DFT results

TiNi3Si8 [#166] / LAK / near-Fermi-level density of states (DOS, window half-width ≈ 0.4 eV) 0.340 states/eV per atom
Ta4TiVO12 [#8] / DFT (PBEsol) (remark: doubtful) / mean atomic volume 11.3 Å³ per atom
Mg2ZnN2 [#12] / DFT (r2SCAN) / mean atomic volume 13.3 Å³ per atom
Y3In3ZrTe8 [#166], neutral Zr-on-In antisite, 30-atom cell / DFT (r2SCAN) (remark: doubtful: the moment doesn't fit the electron count, so bands are partly filled on this k-mesh) / total spin moment ms of the cell 2.767 Bohr magnetons / largest local magnetic moment (spin contribution) 1.301 Bohr magnetons
A15 Mo3Ge, substitutional Fe impurity at the Mo site, 1 in 24 / DFT (PBEsol) / substitution energy 0.83 eV
CaSnO3 [Pnma], Fe substituting for Sn, 1 in 8 / CAM-B3LYP / theoretical energy of the lowest unoccupied state relative to the highest occupied state 4.375 eV / total spin moment ms of the cell 4 Bohr magnetons / largest local magnetic moment (spin contribution) 3.477 Bohr magnetons
SrMg2Cu2Sn2 [R-3m] / PET-MAD-S 1.6 (machine-learned potential) / compression modulus 51 GPa
BaNi2Si, (100) film, about 10 Å thick, with Sr for the outermost Ba / DFT (r2SCAN) / near-Fermi-level density of states (DOS, window half-width ≈ 0.2 eV) 0.525 states/eV per atom
Ta2CN [#164], neutral missing C atom, 32-atom cell / hybrid DFT (HSE06) / near-Fermi-level density of states (DOS, window half-width ≈ 0.4 eV) 0.299 states/eV per atom
Au5Cu4Ga2 (100) [#12], 8.6 Å film / DFT (LDA) / theoretical energy band gap 0.00 eV
Ag3GaBi3S8 [#166], neutral Ga-on-Ag antisite, 30-atom cell, from the pure elements / hybrid DFT (HSE06) (remark: doubtful: it includes the strain energy of another functional's geometry) / formation energy E_f -1.74 eV
YScIr [#62] / r2SCAN+SOC / enthalpy of formation -0.87 eV atom⁻¹